First-principles data

Compound; Space group; Functional; Density of states N(E) averaged over approximately EF ± 0.2 eV [states/eV per atom]
orthorhombic Mg-La-Pt-Ag compound Mg4La2PtAg; No. 38; hybrid DFT (HSE06); 0.431